Simulation summary

compound  space group  method  result
TiGeSi  Cmcm  r²SCAN  B_0 125 GPa
AlCd₂AgS₄  I4̄2m  r²SCAN+rVV10  max. principal κ_L (300 K, BTE, r2SCAN) 2.01 W/m-K
YLa₃O₆  R3̄  HSE  calculated lowest direct bandgap 5.38 eV
CuY₃GeSe₇  P6₃  r²SCAN's bands fitted to HSE06's (with spin-orbit coupling)  energy gap E_g of the band structure used, at the HSE06+SOC level 1.96 eV